Calculated properties

## chalcopyrite magnesium silicon nitride (space group I-42d), biaxial ε∥ = +2.4%, (001) plane
DFT-PBEsol results
E_strained − E_unstrained: 5.532 meV per atom
average of the two in-plane principal stresses (tension taken as positive): 3.527 GPa

## tetragonal PdAu5 (space group P4/mmm)
DFT-PBEsol results
bulk modulus: 180 GPa

## orthorhombic CuCo7 (space group Imm2)
DFT (r2SCAN) results
V/N: 10.8 Å^3/atom

## hexagonal InZr4MgC2 (space group P-6m2)
DFT-PBEsol results
ΔEf: -0.64 eV/atom